Q: What does r2SCAN meta-GGA give for CsY2Br7 (Cmmm)?
A: The volume per atom is 36.4 A^3/atom.

Q: What does DFT (PBEsol) give for a (11-20)-oriented Y2AuCuSi2 surface (P-6m2) (8.3 Å film) (remark: doubtful)?
A: The mean density of states in a window of roughly ±0.2 eV centred on E_F is 0.387 states/eV per atom.

Task: estimate the DFT (PBEsol) result for MgSnO2 (Ama2).
Answer: calculated largest energy gap near the Fermi level 2.039 eV and calculated energy of the lowest unoccupied state relative to the highest occupied state 2.039 eV

Q: What does HSE06 hybrid DFT give for P substituting for Se (site 2 of 3) in Mg2CdSe3 (Cc) (1 in 18) (remark: doubtful: it includes the strain energy of another functional's geometry)?
A: The substitution energy E_sub is 3.08 eV.

Task: estimate the rev-vdW-DF2 result for Nb2CSe2 (R-3m).
Answer: lowest zone-center optical phonon frequency (negative if imaginary) 107.3 1/cm

Task: estimate the r2SCAN meta-GGA result for Pt5Pd2Zn (Pbam).
Answer: a 5.502 Å, unit-cell parameter b 11.04 Å and cell parameter along the c axis 3.936 Å

Q: What does r2SCAN meta-GGA give for Hf incorporated on the Sc sublattice in ScPt2Ag (I4/mmm) (1 in 8)?
A: The substitution energy E_sub is 0.04 eV.

Experiment gives AgGaS2 (I-42d) a density of 4.58 g/cm³.
Task: estimate the HSE06 hybrid DFT result for AgGaS2 (Pmn21).
Answer: a 3.875 Å, unit-cell parameter b 8.098 Å, cell parameter along the c axis 5.621 Å, ρ 4.550 g/cc, mean nearest-neighbor separation 2.295 Å and smallest interatomic separation 2.159 Å